First-principles data

isolated Co adatom at the A step of stepped Au(111) (square microfacet); r2SCAN+rVV10; distance to the nearest Au atom (at the step's foot) 2.54 Å; Bader charge (at the step's foot) 0.57 e; magnitude of its Hirshfeld spin moment (at the step's foot) 2.15 μB